an O vacancy with added OH near the interface of nitrided SiO2 on the polar faces of 4H-SiC (0.9 Å into the amorphous SiO2 from interface 1, the Si face, (0001), of 4H-SiC against nitrided SiO2) was studied in HISS (remark: one site in one model; one charge is only metastable; a lower structure may be missing; the same calculation in HSE06 missed its lab check), where its E(+1/0) − E_V in terms of the 4H-SiC valence band edge equals 3.72 eV.